Simulation summary

r2SCAN predicts that wurtzstannite copper cadmium germanium sulfide has an electronic dielectric permittivity εel (r2SCAN meta-GGA) of 7.81.